Simulation summary

According to GGA-PBEsol, the open step along [11-2] on the (111) surface of Ni (space group Fm-3m) (unreconstructed, one layer high) (remark: not checked against measurements; fitted to a few narrow terraces) has a step-step interaction coefficient A (energy per unit length A/w², terrace width w) of 146 meV Å.